When rhombohedral Ti₂AlCuO₆ in R3 (-0.75% (0001) biaxial strain) is calculated with rev-vdW-DF2 (remark: doubtful), the hole mass (harmonic mean over directions) is 4.193 m_e.